Simulation summary

Crystal & Symmetry & System & Theory & Result \\
\hline
KNiPo2 & R-3m & - & r2SCAN meta-GGA & mass density 7.06 g cm⁻³; ΔE vs. competing phases 180 meV atom⁻¹; cohesive energy of the solid 2.78 eV per atom; D(E$_{F}$) 0.39 per eV per atom \\
SnAsBr & P3m1, #156 & - & r2SCAN+rVV10 & cell volume per atom 28.4 Å³ per atom \\
Li$_{2}$Rh$_{6}$B$_{3}$ & P$\bar{6}$m2, #187 & - & r2SCAN meta-GGA & cell volume per atom 11.1 Å³ per atom \\
Bi$_{2}$NiMnO$_{6}$ & R3, #146 & - & r2SCAN+U & electron band mass 0.70 m_0 \\
CuMg$_{2}$TaO$_{5}$ & P31m, #157 & - & r2SCAN meta-GGA & magnetic moment 0.00 μB/atom \\
W$_{2}$Os$_{2}$Al$_{11}$ & P$\bar{1}$, #2 & - & r2SCAN meta-GGA & mass density 7.58 g cm⁻³; cohesive energy of the solid 5.09 eV per atom; D(E$_{F}$) 0.145 per eV per atom \\
Ba$_{2}$Ge$_{3}$Te & Cmcm, #63 & - & r2SCAN+rVV10, from the Fermi surface & mean intraband plasma frequency 4.14 eV \\
Li$_{3}$Se & P6$_{3}$/m, #176 & - & r2SCAN meta-GGA & mass density 2.42 g cm⁻³; ΔE vs. competing phases 104 meV atom⁻¹; cohesive energy of the solid 2.78 eV per atom; D(E$_{F}$) 0.09 per eV per atom \\
Li$_{2}$AlO$_{2}$F & P$\bar{3}$m1, #164 & gap: G0W0 & the Bethe-Salpeter equation (on r2SCAN's bands) & BSE binding energy of the lowest singlet exciton 0.964 eV; E(first bright exciton) − E(S$_{1}$) 0.000 meV; energy of the first non-dark singlet exciton relative to the lowest singlet 0.000 meV; total oscillator strength of the lowest bright exciton 8.23 per nm³; f$_{osc}$ (first bright exciton, optimal polarization) 12.3 per nm³; energy of the lowest singlet exciton relative to the lowest triplet 192.3 meV \\
Pb(BH$_{4}$)$_{2}$ & Pa$\bar{3}$, #205 & - & HSE06 hybrid DFT & theoretical energy gap 4.49 eV \\
AgTmTe2 & P-3m1 & - & r2SCAN+rVV10 & cell volume per atom 27.9 Å³ per atom \\
ZnBe$_{2}$S$_{3}$ & Imm2, #44 & temperature: 300, bands: hse06, carriers: holes, doping: 19 & perturbation theory (r2SCAN) & AMSET input high-frequency relative permittivity 5.1 \\